Zn2GaPN4 (I-4, #82), (001) plane strained biaxially by +2%
functional: M06-SX
calculated band gap: 4.10 eV

SrPdGe3 (Fmm2)
functional: DFT-PBEsol
calculated band gap: 0.00 eV
observed: SrPdGe3 (BaNiSn3 type, I4mm): band gap 0 eV (a metal, no gap)

AuLiF6 (R-3, #148), same cell size and shape as AuAgF6
functional: r2SCAN+SOC
calculated band gap: 2.43 eV

Ge3Sb2SeTe5 (R3m, #160)
functional: r2SCAN+rVV10
calculated band gap: 0.00 eV

NaAlGeO4 (I-4, #82)
functional: evGW0@PBEsol
calculated band gap: 7.40 eV

scheelite-type calcium wolframate, (001) plane strained biaxially by +1.5%
functional: DFT-r2SCAN
calculated band gap: 4.62 eV

θ-aluminum(III) oxide, (001) plane strained biaxially by -2%
functional: CAM-B3LYP
calculated band gap: 10.24 eV
observed: unstrained Al2O3 (θ, C2/m): band gap 7.4 eV

SrCoRuGe2 (I-4m2, #119)
functional: DFT-HSE06
calculated band gap: 0.00 eV

ordered Ta0.5Nb0.5Mn (P4/mmm, #123), same cell size and shape as HfNbMn2
functional: rev-vdW-DF2
calculated band gap: 0.00 eV

AlW2Mo5 (I4/mmm, #139)
functional: DFT-HSE06
calculated band gap: 0.00 eV

PbSnTe2 (R3m, #160), +2.4% uniaxial deformation along [1-100]
functional: HISS
calculated band gap: 0.76 eV

Mg5CdPt4Au2 (I4/mmm, #139)
functional: OFR2
calculated band gap: 0.00 eV

Hf3ZrC2N2 (Pmm2, #25)
functional: DFT-HSE06
calculated band gap: 0.00 eV

Ag2InSnSb2 (R3m), -0.75% uniaxial strain along [0001]
functional: HSEsol
calculated band gap: 0.00 eV

LaH2I (P-3m1), +3.6% shear strain between [11-20] and [0001]
functional: DD-r2SCANH
calculated band gap: 3.67 eV

ordered Cd0.25Hg0.75Te (I-42m, #121)
functional: DFT-HSE06
calculated band gap: 0.28 eV